DFT results

- As2 Se1 Te2 (space group R$\bar{3}$m, rhombohedral), nanosheet, 1 layer: mTASK ionization energy 4.63 eV
- S2 Sb2 Te1 (space group R$\bar{3}$m, rhombohedral), nanosheet, 3 layers: HSE06+D3 electron affinity 4.76 eV